Formula	Symmetry	Case	Method	Remark	Result
Mo9NiSi6	C2	neutral Ni-on-Mo antisite (6-fold site), 32-atom cell	DFT-LDA	-	density of states within about 0.4 eV of the Fermi energy 0.581 states/eV per atom
Be2SnGeP4	I-4	(100) surface, 13.2 Å film	vdW-DF2	doubtful: the cells may differ in a second way, such as a distortion that only some of them made, so their differences needn't come from the stated change	ionization potential (IP) 5.37 eV
Co4Ni5	I4/mmm	-	DFT-LDA	-	net spin moment 1.06 Bohr magnetons per atom
Ba2Sn3O8	C2/m	-	HSE06 hybrid DFT	-	computed band gap Eg 3.84 eV
SnGe3 (100)	C2	4.2 Å film, hydrogen-capped	DFT-LDA	-	electron affinity (EA) 3.27 eV
Nb4Co3	P6/mmm	-	DFT (PBEsol)	-	V/N 14.1 Å^3/atom
CaScPt2Ga2 (11-20)	P-3m1	8.7 Å film	r2SCAN+SOC	-	E_vac − EF 3.86 eV
Ag2SiTe3	Cm	-	DFT (PBEsol)	-	V/N 29.5 Å^3/atom
Pd2AuIn2	P4/mbm	-	MACE-MPA-0 (machine-learned potential)	-	lowest ω_opt(Γ) (< 0 if imaginary) 16.47 cm-1
TiVZn6	P-6m2	neutral Zn vacancy (site 2 of 2), 24-atom cell	r2SCAN meta-GGA	-	density of states within about 0.4 eV of the Fermi energy 0.585 states/eV per atom; degree of spin polarisation around EF 17.33 %; total spin magnetic moment of the cell 5.762 μB; maximum site-projected spin moment 2.256 μB
Mn3Sn	P63/mmc	-	DFT-LDA	-	net spin moment 1.09 Bohr magnetons per atom
MgBe2S3	Cc	(010) surface, 16.4 Å film	LAK	-	ionization potential (IP) 6.52 eV